Simulation summary

DD-r2SCAN + one-dimensional multiphonon theory with HSE06 coupling run on monoclinic HfO₂ (space group P2₁/c), Au_{Hf} defect, net magnetization 0 μB (q = -1), 1 μB (q = -2) (remark: other routes probably dominate; depends on where the coupling is taken; such values missed their lab check badly, and real capture can be far faster) finished: direct multiphonon capture cross-section at 300 K (electron capture at charge -1) = 2.1e-22 cm²
r2SCAN + one-dimensional multiphonon theory with HSE06 coupling run on β-Si₃N₄ (space group P6₃/m), Ag_{Si} defect, net magnetization 2 μB (q = -1), 1 μB (q = -2) (remark: from an extrapolated curve; other routes probably dominate; such values missed their lab check badly, and real capture can be far faster) finished: direct multiphonon capture cross-section at 300 K (hole capture at charge -2) = 7.6e-16 cm²
r2SCAN + one-dimensional multiphonon theory with HSE06 coupling run on 4H-SiC, Pd_{Si} defect, Si(h) site, total magnetization 1 μ_B (q = +1) and 2 μ_B (q = 0) (remark: from an extrapolated curve; other routes probably dominate; such values missed their lab check badly, and real capture can be far faster) finished: direct multiphonon capture cross-section at 300 K (hole capture at charge 0) = 1.3e-16 cm²
HSE06 + one-dimensional multiphonon theory run on monoclinic InGaZnO₄ (space group P2/m), (Va_{Zn} + Hᵢ) complex, no cation disorder, net spin moment per supercell 1 μB in charge state 0 and 0 μB in charge state -1 (remark: one charge is never the lowest (negative U); the carrier changes its orbital on the way; from an extrapolated curve; other routes probably dominate; near or past the s-wave limit, so it only shows fast capture; such values missed their lab check badly, and real capture can be far faster) finished: direct multiphonon capture cross-section at 300 K (hole capture at charge -1) = 9.5e-15 cm², direct multiphonon capture cross-section at 150 K (hole capture at charge -1) = 6.1e-15 cm², direct multiphonon capture cross-section at 450 K (hole capture at charge -1) = 1.1e-14 cm², direct multiphonon capture coefficient at 300 K (hole capture at charge -1) = 7.7e-08 cm³/s, activation energy of the capture cross-section near 300 K (hole capture at charge -1) = 0.01 eV
r2SCAN + one-dimensional multiphonon theory with HSE06 coupling run on alpha-Al₂O₃ (space group R3̄c), Irᵢ defect, spin magnetic moments of 1 and 0 μB in charge states 0 and -1, respectively, metastable in charge state 0 (remark: one charge is never the lowest (negative U); such values missed their lab check badly, and real capture can be far faster) finished: direct multiphonon capture cross-section at 300 K (electron capture at charge 0) = 1.6e-18 cm²
HSE06 + one-dimensional multiphonon theory run on wurtzite GaN (space group P63mc), Si on N's site, net spin 0 μB at charge +3 and 1 μB at charge +2 (remark: it has rearranged away from the named sites; one charge is never the lowest (negative U); the same atoms are lower as another defect; the repulsion is overstated; such values missed their lab check badly, and real capture can be far faster) finished: direct multiphonon capture cross-section at 300 K (hole capture at charge +2) = 7.7e-23 cm², direct multiphonon capture cross-section at 450 K (hole capture at charge +2) = 1.1e-21 cm², direct multiphonon capture coefficient at 300 K (hole capture at charge +2) = 7.7e-16 cm³/s, activation energy of the capture cross-section near 300 K (hole capture at charge +2) = 0.17 eV
r2SCAN + one-dimensional multiphonon theory with HSE06 coupling run on Si, (Al_{Si} + Au_{Si}) complex, net magnetization 2 μB (q = 0), 1 μB (q = -1) (remark: the spin is unsure; a lower electronic state was found; from an extrapolated curve; other routes probably dominate; such values missed their lab check badly, and real capture can be far faster) finished: direct multiphonon capture cross-section at 300 K (electron capture at charge 0) = 1.4e-21 cm², direct multiphonon capture cross-section at 300 K (hole capture at charge -1) = 1.9e-16 cm²
r2SCAN + one-dimensional multiphonon theory with HSE06 coupling run on alpha-quartz SiO2 (space group P3221), Mg on Si's site next to interstitial H, net spin 1 μB at charge 0 and 0 μB at charge -1 (remark: from an extrapolated curve; other routes probably dominate; near or past the s-wave limit, so it only shows fast capture; such values missed their lab check badly, and real capture can be far faster) finished: direct multiphonon capture cross-section at 300 K (hole capture at charge -1) = 6.7e-14 cm²
HSE06 + one-dimensional multiphonon theory run on zinc-blende GaAs (space group F-43m), Pt on Ga's site, net spin 0 μB at charge -1 and 1 μB at charge -2 (remark: the spin is unsure; a lower electronic state was found; the carrier changes its orbital on the way; such values missed their lab check badly, and real capture can be far faster) finished: direct multiphonon capture cross-section at 300 K (electron capture at charge -1) = 1.9e-17 cm², direct multiphonon capture cross-section at 150 K (electron capture at charge -1) = 2.1e-17 cm², direct multiphonon capture cross-section at 450 K (electron capture at charge -1) = 1.6e-17 cm², direct multiphonon capture coefficient at 300 K (electron capture at charge -1) = 9e-10 cm³/s, activation energy of the capture cross-section near 300 K (electron capture at charge -1) = -0.01 eV
HISS + one-dimensional multiphonon theory with HSE06 coupling run on monoclinic ZrO2 (space group P21/c), Te on O's site, on the O site with 4 Zr neighbours at a mean 2.21 Å, net spin 1 μB at charge +5 and 0 μB at charge +4, in a metastable form at charge +4 (remark: it has rearranged away from the named sites; one charge is never the lowest (negative U); an unsure charge correction; the host also self-traps holes; the repulsion is overstated; depends on where the coupling is taken; such values missed their lab check badly, and real capture can be far faster) finished: direct multiphonon capture cross-section at 300 K (hole capture at charge +4) = 5.5e-24 cm²
DD-r2SCAN + one-dimensional multiphonon theory with HSE06 coupling run on monoclinic ordered Hf₀.₅Zr₀.₅O₂ (space group Pc), Co_{Hf} defect, spin magnetic moments of 2 and 3 μB in charge states +1 and 0, respectively, metastable in charge state 0 (remark: the same atoms are lower as another defect; the carrier changes its orbital on the way; a real capture probably passes through an excited state; the host also self-traps holes; such values missed their lab check badly, and real capture can be far faster) finished: direct multiphonon capture cross-section at 300 K (hole capture at charge 0) = 9.8e-15 cm²
HSE06 + one-dimensional multiphonon theory run on wurtzite ZnO (space group P63mc), Pd on Zn's site, net spin 2 μB at charge 0 and 1 μB at charge -1 (remark: such values missed their lab check badly, and real capture can be far faster) finished: direct multiphonon capture cross-section at 300 K (electron capture at charge 0) = 2.1e-18 cm², direct multiphonon capture cross-section at 150 K (electron capture at charge 0) = 3.6e-21 cm², direct multiphonon capture cross-section at 450 K (electron capture at charge 0) = 2.1e-17 cm², direct multiphonon capture coefficient at 300 K (electron capture at charge 0) = 4.9e-11 cm³/s, activation energy of the capture cross-section near 300 K (electron capture at charge 0) = 0.18 eV